Formula, Symmetry, Functional, Remark, Result
Co2Y2O7, "Fd-3m, No. 227", r2SCAN+U, -, maximum on-site magnetic moment 1.12 Bohr magnetons; saturation magnetic polarisation Js 0.00 T; energetic preference for ferromagnetism over the lowest-lying alternative ordering -13 meV per magnetic atom
TiV2O6H2, "Pnma, No. 62", r2SCAN+U, -, maximum on-site magnetic moment 1.48 Bohr magnetons; saturation magnetic polarisation Js 0.00 T; energetic preference for ferromagnetism over the lowest-lying alternative ordering -9 meV per magnetic atom
NiAs-type TiSb, -, r2SCAN+rVV10, the magnetic order is undecided, maximum on-site magnetic moment 0.29 Bohr magnetons; saturation magnetic polarisation Js 0.00 T; spin polarization ratio at the Fermi energy (absolute value) 0.00 %; energetic preference for ferromagnetism over the lowest-lying alternative ordering -2 meV per magnetic atom
Mn4Y8Ba5O21, "I4/m, No. 87", r2SCAN+U, -, maximum on-site magnetic moment 3.97 Bohr magnetons; saturation magnetic polarisation Js 0.00 T; energetic preference for ferromagnetism over the lowest-lying alternative ordering -5 meV per magnetic atom